MgTi2O5(110) [Cmcm] grown on SrSe(100) [Fm-3m]; r2SCAN+rVV10 with HSE06 band edges; valence band discontinuity ΔEv (positive if higher in MgTi2O5) -2.44 eV; conduction band discontinuity ΔEc (positive if higher in MgTi2O5) -0.931 eV